amorphous Al2O3 surface at a coverage of 7.2 OH per nm², F atom (bonded to Xe, and to Al of the surface) of intact adsorbed XeF2, at a coverage of 0.90/nm² by HSE06 ΔSCF on r2SCAN+rVV10 geometries (remark: its lab check passed, but had no case like this; one small patch, and a learned potential made the glass; the surface is metastable, as it has a lower form; at best metastable, as a reacted form is lower; less sure, as electrons probably drifted into a level that the hole pulls down) → F 1s BE (vs. E_vac of the adsorbate-free surface, one-point calibration to experiment) 691.08 eV